Calculations on cubic LiAuTe (F-43m) with r2SCAN+rVV10 yield a magnetic moment per atom of 0.00 μB/atom. Calculations on Cu3RuS8 (R-3) with optB86b-vdW yield a magnetic moment per atom of 0.00 μB/atom. With r²SCAN, we obtain for SrCl2 (P42/mnm) a magnetic moment per atom of 0.00 μB/atom. Calculations on Au2RuO5 (P21/m) with r²SCAN yield a magnetic moment per atom of 0.00 μB/atom.